{"formula": "tetragonal Mn5PtNi4", "sg": "P4/mmm", "xc": "GGA-PBEsol", "formation enthalpy [eV atom⁻¹]": 0.0}
{"formula": "TaMoS2Se2", "case": "freestanding sheet", "xc": "GGA-PBE", "formation enthalpy [eV atom⁻¹]": -0.8}
{"formula": "Na3Hg2", "sg": "P4/mbm", "xc": "r²SCAN", "remark": "doubtful: it includes the strain energy of another functional's geometry", "formation enthalpy [eV atom⁻¹]": -0.2, "observed": "Na3Hg2 (P42/mnm): formation enthalpy = -96 kJ/mol (298 K)"}
{"formula": "cubic SrSnO3", "sg": "Pm-3m", "xc": "r²SCAN", "remark": "doubtful: it includes the strain energy of another functional's geometry", "formation enthalpy [eV atom⁻¹]": -2.5}
{"formula": "trigonal Nb6CN2", "sg": "P-31c", "xc": "DFT-LDA", "remark": "doubtful: it includes the strain energy of another functional's geometry", "formation enthalpy [eV atom⁻¹]": -1.1}
{"formula": "AlTaO4", "sg": "Cmc21", "xc": "DFT-LDA", "remark": "doubtful: it includes the strain energy of another functional's geometry", "formation enthalpy [eV atom⁻¹]": -3.0}
{"formula": "cubic ScAg2Mg", "sg": "Fm-3m", "xc": "revTPSS", "formation enthalpy [eV atom⁻¹]": -0.3}
{"formula": "tetragonal CaPbHfTiO6", "sg": "P-42_1m", "xc": "MACE-MPA-0 (machine-learned potential)", "formation enthalpy [eV atom⁻¹]": -3.0}
{"formula": "Ni2GeSi", "sg": "Pmn21", "xc": "GGA-PBEsol", "formation enthalpy [eV atom⁻¹]": -0.5}
{"formula": "tetragonal KLaHf2O6", "sg": "P4/mmm", "xc": "SevenNet-l3i5 (machine-learned potential)", "formation enthalpy [eV atom⁻¹]": -3.3}
{"formula": "AgCuSn2", "sg": "P3m1", "xc": "r²SCAN", "remark": "doubtful: it includes the strain energy of another functional's geometry", "formation enthalpy [eV atom⁻¹]": 0.1}
{"formula": "BiTaC2", "sg": "R3m", "xc": "r2SCAN+rVV10+SOC", "remark": "doubtful: it includes the strain energy of another functional's geometry", "formation enthalpy [eV atom⁻¹]": 0.7}
{"formula": "PdTaNbSe6", "case": "freestanding sheet", "xc": "DFT-LDA", "formation enthalpy [eV atom⁻¹]": -0.7}
{"formula": "Sc2SeTe2", "sg": "R3m", "xc": "PBE+D3(BJ)", "formation enthalpy [eV atom⁻¹]": -1.3}
{"formula": "trigonal HfTa5C6", "sg": "P-3m1", "xc": "PET-OMAD-S (machine-learned potential)", "formation enthalpy [eV atom⁻¹]": -0.8}
{"formula": "cubic Pb2HfTiO6", "sg": "Fm-3m", "xc": "MACE-MPA-0 (machine-learned potential)", "formation enthalpy [eV atom⁻¹]": -2.6}
{"formula": "trigonal MgCd4ZnS6", "sg": "P3m1", "xc": "PET-MAD-S 1.6 (machine-learned potential)", "formation enthalpy [eV atom⁻¹]": -1.0}
{"formula": "orthorhombic Cs2FeS2", "sg": "Ibam", "xc": "PET-OMat-S (machine-learned potential)", "formation enthalpy [eV atom⁻¹]": -0.8}
{"formula": "rhombohedral InAuSb2", "sg": "R3m", "xc": "PET-OMat-S (machine-learned potential)", "formation enthalpy [eV atom⁻¹]": 0.0}
{"formula": "Ta4CrC5", "sg": "R-3m", "xc": "SevenNet-l3i5 (machine-learned potential)", "formation enthalpy [eV atom⁻¹]": -0.5}
{"formula": "SnPb3S4", "sg": "Pm-3m", "xc": "MACE-MPA-0 (machine-learned potential)", "formation enthalpy [eV atom⁻¹]": -0.5}
{"formula": "trigonal InGa4AlSb6", "sg": "P3m1", "xc": "SevenNet-l3i5 (machine-learned potential)", "formation enthalpy [eV atom⁻¹]": -0.1}
{"formula": "orthorhombic HoCr2Fe4As6", "sg": "Cmcm", "xc": "GGA-PBE", "formation enthalpy [eV atom⁻¹]": -0.2}
{"formula": "trigonal WHfSTe3", "sg": "P3m1", "xc": "GGA-PBE", "remark": "doubtful: it includes the strain energy of another functional's geometry", "formation enthalpy [eV atom⁻¹]": -0.5}